Q: What does r2SCAN+U+rVV10 give for CrOF3 (P41, #76)?
A: The largest atomic moment is 0.89 μB, the magnetisation is 0.20 T and the lead of parallel spins over the best other order is 2 meV per magnetic atom.

Task: estimate the r2SCAN result for La47MgNi15C (Cm, #8) (remark: the magnetic order is undecided).
Answer: largest atomic moment 0.08 μB, magnetisation 0.01 T and size of the spin polarisation at Fermi level 2 %

Task: estimate the r2SCAN+U result for Mg13Mn14O42 (R-3, #148).
Answer: largest atomic moment 2.62 μB, magnetisation 0.69 T, size of the spin polarisation at Fermi level 100 % and lead of parallel spins over the best other order 10 meV per magnetic atom

Task: estimate the r2SCAN+U result for Li2MnZrO4 (I-4m2, #119).
Answer: largest atomic moment 4.15 μB, magnetisation 0.00 T and lead of parallel spins over the best other order -47 meV per magnetic atom

Q: What does r2SCAN give for Ga15RhON15 (Cm)?
A: The largest atomic moment is 1.62 μB, the magnetisation is 0.00 T and the lead of parallel spins over the best other order is -3 meV per magnetic atom.

Task: estimate the r2SCAN result for Nd6U12Pt23 (P-3) (remark: 4f moments left out).
Answer: largest atomic moment 2.23 μB, magnetisation 0.41 T, size of the spin polarisation at Fermi level 48 % and lead of parallel spins over the best other order 12 meV per magnetic atom

Q: What does r2SCAN give for Zr8Sn15TcO47F (P1, #1) (remark: the magnetic order is undecided)?
A: The largest atomic moment is 1.18 μB, the magnetisation is 0.03 T and the lead of parallel spins over the best other order is 0.0 meV per magnetic atom.

Task: estimate the r2SCAN+U result for YFeSb2O6 (P-31c, #163).
Answer: largest atomic moment 4.01 μB, magnetisation 0.00 T and lead of parallel spins over the best other order -7 meV per magnetic atom

Q: What does r2SCAN give for Ni5Pt4 (C2/m, #12) (remark: the magnetic order is undecided)?
A: The largest atomic moment is 1.06 μB, the magnetisation is 0.58 T, the size of the spin polarisation at Fermi level is 59 % and the lead of parallel spins over the best other order is 3 meV per magnetic atom.

Task: estimate the r2SCAN+U result for W7SbO24 (P-1).
Answer: largest atomic moment 0.65 μB, magnetisation 0.00 T and size of the spin polarisation at Fermi level 0.00 %

Task: estimate the r2SCAN result for Ni(IO3)2 (P3, #143).
Answer: largest atomic moment 1.65 μB, magnetisation 0.00 T and lead of parallel spins over the best other order -1 meV per magnetic atom

Task: estimate the r2SCAN result for SrTi2RuSb (P4/nmm, #129).
Answer: largest atomic moment 0.45 μB, magnetisation 0.00 T, size of the spin polarisation at Fermi level 0.00 % and lead of parallel spins over the best other order -21 meV per magnetic atom

Q: What does r2SCAN give for CoRuAu (P3m1) (remark: the magnetic order is undecided)?
A: The largest atomic moment is 2.06 μB, the magnetisation is 0.51 T, the size of the spin polarisation at Fermi level is 24 % and the lead of parallel spins over the best other order is 0.0 meV per magnetic atom.

Task: estimate the r2SCAN+U result for Fe4Sb2O9 (P321, #150).
Answer: largest atomic moment 3.96 μB, magnetisation 0.00 T and lead of parallel spins over the best other order -121 meV per magnetic atom

Q: What does r2SCAN give for V2W7N10 (P4/mbm, #127)?
A: The largest atomic moment is 0.74 μB, the magnetisation is 0.00 T, the size of the spin polarisation at Fermi level is 0.00 % and the lead of parallel spins over the best other order is -11.7 meV per magnetic atom.

Task: estimate the r2SCAN+rVV10 result for CsRbGdLuO4 (Pmma, #51).
Answer: largest atomic moment 6.86 μB, magnetisation 0.00 T and lead of parallel spins over the best other order -2 meV per magnetic atom